Simulation summary

- Ta₃Ti₂V₂C₇ in No. 166, +1.5% equibiaxial strain in (112̄0): PBE density of states within about 0.4 eV of the Fermi energy 0.362 states/eV per atom